[r²SCAN] Cd3SiO5 in R3m: formation energy from the elements = -1.8 eV atom⁻¹